Computed values

crystal, space group, case, theory, remark, result
Zr2S3Te, P3m1, -, TPSS, -, density of electronic states g(E) within roughly 0.2 eV on either side of the Fermi level 0.241 states/eV per atom
NTaTi3, Pm-3m, -, HSE06, -, density of electronic states g(E) within roughly 0.2 eV on either side of the Fermi level 0.353 states/eV per atom
BiIrTi6, Pm-3, +1.5% biaxial strain in the (001) plane, r2SCAN+SOC, -, density of electronic states g(E) within roughly 0.2 eV on either side of the Fermi level 1.012 states/eV per atom
Hf2Se4TaTe2, C2/m, -, M11-L, doubtful, density of electronic states g(E) within roughly 0.2 eV on either side of the Fermi level 0.424 states/eV per atom
Cu4Ni, I4/m, -, MS-B86bl, -, density of electronic states g(E) within roughly 0.2 eV on either side of the Fermi level 0.428 states/eV per atom
NNb2Ru, P-6m2, -, LDA, -, density of electronic states g(E) within roughly 0.2 eV on either side of the Fermi level 0.938 states/eV per atom; ⟨vF⟩ 2.964 10⁵ m/s
Al2Co3Ge, Cmmm, -, vdW-DF2, -, density of electronic states g(E) within roughly 0.2 eV on either side of the Fermi level 0.438 states/eV per atom; spin polarization near the Fermi level 49.88 %; highest spin moment of any atom 0.555 μB
CaCoRuSi2, I-4m2, -, r²SCAN, -, "density of electronic states g(E) within roughly 0.2 eV on either side of the Fermi level 0.526 states/eV per atom; free-carrier plasma energy averaged over all directions 3.880 eV; ħω_p,ab 3.599 eV; ħω_p,c 4.388 eV; ρ × λ (directional average) 13.80 10⁻¹⁶ Ω m²; basal-plane ρλ 15.85 10⁻¹⁶ Ω m²"
AlCo4Ta, F-43m, -, LDA, -, density of electronic states g(E) within roughly 0.2 eV on either side of the Fermi level 1.226 states/eV per atom
AlTi6Zn, Pm-3, -, HSE06, -, density of electronic states g(E) within roughly 0.2 eV on either side of the Fermi level 0.672 states/eV per atom; modulus of rigidity (Hill average) 71.20 GPa; Young's modulus E in the Hill approximation 177.3 GPa; C11 220.1 GPa; C12 64.12 GPa; C44 66.99 GPa
Al3Hf2Nb2, P6/mmm, -, HSE06, -, density of electronic states g(E) within roughly 0.2 eV on either side of the Fermi level 0.511 states/eV per atom; modulus of rigidity (Hill average) 88.34 GPa; Young's modulus E in the Hill approximation 218.9 GPa; C11 285.8 GPa; C12 67.92 GPa; C13 82.44 GPa
Ti7Ir, Pm-3, -, HSE06, -, density of electronic states g(E) within roughly 0.2 eV on either side of the Fermi level 1.395 states/eV per atom
LaPt4Zn, P-6m2, -, AM05+SOC, -, density of electronic states g(E) within roughly 0.2 eV on either side of the Fermi level 0.686 states/eV per atom
ZrPdSn, P63mc, -, LAK, -, density of electronic states g(E) within roughly 0.2 eV on either side of the Fermi level 0.245 states/eV per atom
ScTiAg8, P4/m, -, r2SCAN+SOC, -, density of electronic states g(E) within roughly 0.2 eV on either side of the Fermi level 0.289 states/eV per atom
Ta4Zr2C3, P31m, -, r²SCAN, -, density of electronic states g(E) within roughly 0.2 eV on either side of the Fermi level 0.701 states/eV per atom